Calculated properties

Mo3B2 (P4/mbm), isolated Be solute atom by r2SCAN => heat of solution of Be on B's site -0.73 eV, heat of solution of Be on B's site at saturation 0.02 eV, change of volume by one atom of Be on B's site 2.2 Å³